DFT results

We ran one-shot HSE06 on r2SCAN+rVV10 orbitals and geometries on a freestanding (010)-oriented Hf₀.₅Zr₀.₅O₂ thin film 6 cation layers thick, cut from the ferroelectric orthorhombic Pca2_1 phase ([001] polar axis, Hf and Zr on alternating atomic planes, H₂O adsorbed on both surfaces at 1 per 27 Å² each) (remark: the same calculation in r2SCAN+rVV10 missed its lab check; the bare film is only metastable) and found that its total-energy change on adsorption per H₂O added to the pristine slab (negative if stabilizing) is -1.740 eV.